DFT results

| Crystal | Case | Method | Remark | Result |
|---|---|---|---|---|
| clean, distorted cubic TaN(100) surface | Cl atom (bonded to Ti, and to Ta of the surface; one of 4 alike) of intact adsorbed TiCl4, adsorption density 0.65 nm⁻² | r2SCAN+rVV10 | the thin slab distorts; the surface is metastable, as it has a lower form | bond length Cl-Ti 2.47 Å; bond length Cl-Ta (to the surface) 2.51 Å; height above the adsorbate-free surface's top heavy atom 1.8 Å |
| clean (10-10)-oriented AlN surface | Cl atom (in Cl3Ti; bonded to Ti) of the adsorbed product of the step TiCl4 → TiCl3* + Cl*, adsorption density 1.08 nm⁻² | r2SCAN+rVV10 | the product may have lower forms | bond length Cl-Ti 2.24 Å; height above the adsorbate-free surface's top heavy atom 3.6 Å |